First-principles data

PBEsol on HSE06 geometries run on h-boron nitride, Be_{B}–Si_{B} complex, at the measured lattice, charge -1, spin 1/2, about C1 symmetry, nucleus: Si with 3 N at 1.66 to 1.70 Å, part of the defect and with the most spin (remark: this charge is never the stable one; the isotropic part lacks core polarization) finished: isotropic ²⁹Si hyperfine coupling a = -642 MHz, axial ²⁹Si hyperfine coupling b (A∥ = a + 2b) = -53.2 MHz
r2SCAN on HSE06 geometries run on sinoite (disilicon dinitride oxide), Al_{Si}–O_{N} complex, charge +1, spin 1/2, about C1 symmetry, nucleus: Si with 1 O at 1.60 Å and 3 N at 1.70 to 1.76 Å, 1.76 Å from the atom with the most spin (remark: the isotropic part lacks core polarization) finished: isotropic ²⁹Si hyperfine coupling a = 21.7 MHz, axial ²⁹Si hyperfine coupling b (A∥ = a + 2b) = -0.28 MHz
r2SCAN on HSE06 geometries run on zinc-blende SiGe, point defect Ag_{Si}, an ordered alloy, charge -2, spin 1/2, about C1 symmetry, nucleus: Si with 4 Ge at 2.40 Å, 6.04 Å from the atom with the most spin (remark: the isotropic part lacks core polarization) finished: isotropic ²⁹Si hyperfine coupling a = -16.5 MHz, axial ²⁹Si hyperfine coupling b (A∥ = a + 2b) = -2.30 MHz
r2SCAN on HSE06 geometries run on beta-silicon carbide, point defect Be_{Si}, 3C polytype, charge -1, spin 1/2, about C3v symmetry, nucleus: Si with 4 C at 1.86 to 1.90 Å, 4.87 Å from the atom with the most spin, mean of 3 alike (remark: the isotropic part lacks core polarization) finished: isotropic ²⁹Si hyperfine coupling a = -5.31 MHz, axial ²⁹Si hyperfine coupling b (A∥ = a + 2b) = -1.71 MHz
PBEsol on HSE06 geometries run on diamond cubic silicon, As_{Si}–S_{Si} complex, charge 0, spin 1/2, about Cs symmetry, nucleus: Si with 1 S at 2.28 Å and 3 Si at 2.33 to 2.36 Å, 3.95 Å from the atom with the most spin (remark: the cell is far too small for this state; the isotropic part lacks core polarization) finished: isotropic ²⁹Si hyperfine coupling a = -16.0 MHz, axial ²⁹Si hyperfine coupling b (A∥ = a + 2b) = -6.44 MHz
HSE run on beta-silicon nitride (P6_3/m), Hf_{Si}–P_{Si} complex, charge 0, spin 1/2, about C1 symmetry, nucleus: Si with 4 N at 1.68 to 1.76 Å, 2.93 Å from the atom with the most spin (remark: this charge is never the stable one; the isotropic part lacks core polarization) finished: isotropic ²⁹Si hyperfine coupling a = -0.03 MHz, axial ²⁹Si hyperfine coupling b (A∥ = a + 2b) = -3.45 MHz
r2SCAN on HSE06 geometries run on carbon (C) (Fd-3m), Be_{C}–Si_{C} complex, charge -1, spin 1/2, about C3v symmetry, nucleus: Si with 3 C at 1.75 Å and 1 Be at 1.86 Å, part of the defect and with the most spin (remark: the isotropic part lacks core polarization) finished: isotropic ²⁹Si hyperfine coupling a = -605 MHz, axial ²⁹Si hyperfine coupling b (A∥ = a + 2b) = -60.0 MHz
DD-PBE0 on HSE06 geometries run on HfSiO4 (I41/amd), La on Hf's site, charge +1, spin 1, about C1 symmetry, nucleus: Si with 4 O at 1.60 to 1.65 Å, 1.65 Å from the atom with the most spin, mean of 2 alike (remark: the defect's images may have set the spin's place; the isotropic part lacks core polarization) finished: isotropic ²⁹Si hyperfine coupling a = 12.7 MHz, axial ²⁹Si hyperfine coupling b (A∥ = a + 2b) = -0.46 MHz
PBEsol on HSE06 geometries run on zircon-type ZrSiO4, N_{O}–V_{O} complex, charge 0, spin 1/2, about Cs symmetry, nucleus: Si with 2 O at 1.63 Å and 1 N at 1.64 Å, with the most spin (remark: this charge is never the stable one; the isotropic part lacks core polarization) finished: isotropic ²⁹Si hyperfine coupling a = -246 MHz, axial ²⁹Si hyperfine coupling b (A∥ = a + 2b) = -31.9 MHz
r2SCAN on HSE06 geometries run on wurtzite aluminum nitride (P6_3mc), O_{N}–Si_{Al} complex, charge -1, spin 1/2, about Cs symmetry, nucleus: Si with 3 N at 1.83 to 1.96 Å, part of the defect and with the most spin (remark: the isotropic part lacks core polarization) finished: isotropic ²⁹Si hyperfine coupling a = 136 MHz, axial ²⁹Si hyperfine coupling b (A∥ = a + 2b) = -26.6 MHz
PBEsol on HSE06 geometries run on alpha-quartz silica (P3_221), Al_{Si}–Hf_{Si} complex, charge 0, spin 1/2, about C1 symmetry, nucleus: Si with 4 O at 1.60 to 1.62 Å, 3.48 Å from the atom with the most spin (remark: HSE06, which gave the structure, may spread the hole too far; the isotropic part lacks core polarization) finished: isotropic ²⁹Si hyperfine coupling a = 14.2 MHz, axial ²⁹Si hyperfine coupling b (A∥ = a + 2b) = -0.78 MHz